DFT results

At the r2SCAN level, PaPd2Sn (#225) shows a largest atomic moment of 0.60 μB, a magnetisation of 0.11 T, a size of the spin polarisation at Fermi level of 12 % and a lead of parallel spins over the best other order of 16 meV per magnetic atom. According to PBEsol, Li5Fe6P6 (Cmm2) has an energy of formation of -0.65 eV per atom. At the r2SCAN+rVV10 level, LaAuO (#166) shows a net moment of 0.00 μB per atom. At the HSE06 level, ThGeN3 (#14) shows a theoretical least direct gap of 1.62 eV. At the optB86b-vdW level, Cd(NH2)I (#51) shows a step in the vacuum level across a free layer of 0.00 eV. At the r2SCAN+rVV10 level, GaF3 (R-3c) shows an energy of formation of -2.94 eV per atom. In experiments on it, the formation enthalpy is -1163.2 kJ/mol (298 K). At the r2SCANh level, PbMnO3 (#99) shows an energy of formation of -1.56 eV per atom. At the r2SCAN level, the (100) surface of Na2TiO3 (Cmc21) shows a surface energy of 0.44 J/m². At the PBE level, Ir5Cu4Zn (#85) shows a volume of 13.6 Å³ per atom. According to r2SCAN, Li2YRh3O8 (#166) has a density of 5.39 g/cm³, an energy above competing phases of 63 meV/atom, a cohesive energy of 5.01 eV/atom and a states at Fermi level of 0.32 per eV per atom. At the r2SCAN+rVV10 level, Na2AgCl3 (#164) shows a net moment of 0.00 μB per atom. According to r2SCAN+rVV10, Y2MgSe4 (Fd-3m) has a volume of 27.8 Å³ per atom. At the PBEsol+DMFT at 600 K, paramagnetic level, NaMnGa2O5 (#12) (double counting: following, kelvin: 600) shows a gap of the paramagnet by DMFT of 2.8 eV, a paramagnet's largest lasting local moment along one axis by DMFT of 3.9 μB and a largest instantaneous local moment along one axis by DMFT of 4.00 μB. According to r2SCAN+U, Fr3NiCl5 (#12) has a density of 4.64 g/cm³ and an energy above competing phases of 36 meV/atom. At the r2SCAN+U level, CoF3 (#1) shows a theoretical band gap of 2.27 eV. At the r2SCAN+U level, CrSbF8 (#15) (remark: the magnetic order is undecided) shows a largest atomic moment of 2.42 μB, a magnetisation of 0.20 T and a lead of parallel spins over the best other order of 0.0 meV per magnetic atom.